Ge3 Ir1 La1 [I4mm, No. 107] / r²SCAN / R(450 nm) 50 % / R(550 nm) 53 % / R(633 nm) 55 % / R(650 nm) 56 %